First-principles data

## a 3-atom Mn cluster on monolayer 1T-HfS2, lowest heaped or upright form
r2SCAN+rVV10 results
remark: its magnetic state differs between methods
shortest Mn-Mn distance within the cluster: 2.66 Å
shortest distance to a surface S atom: 2.35 Å
net Bader charge on the cluster: 1.73 e
net Hirshfeld spin moment on the cluster: 3.9 μB
adhesion energy against the free cluster frozen in this shape (positive if bound): 4.59 eV

## cluster of 4 Mn atoms on the clean Ta termination of θ-TaN(0001), lowest-energy structure lying parallel to the surface
DFT-PBEsol results
shortest Mn-Mn distance within the cluster: 2.31 Å
shortest distance to a surface Ta atom: 2.51 Å
net Bader charge on the cluster: -0.50 e
net Hirshfeld spin moment on the cluster: 0.4 μB
adhesion energy against the free cluster frozen in this shape (positive if bound): 11.64 eV

## a 3-atom Mn cluster on monolayer 1T-SnS2, lowest form found, including any reaction with the surface
r2SCAN+rVV10 results
remark: it reacts with the surface, and a lower structure may well be missing
shortest Mn-Mn distance within the cluster: 2.58 Å
shortest distance to a surface S atom: 2.25 Å
net Bader charge on the cluster: 2.98 e
net Hirshfeld spin moment on the cluster: 4.5 μB
adhesion energy against the free cluster frozen in this shape (positive if bound): 9.42 eV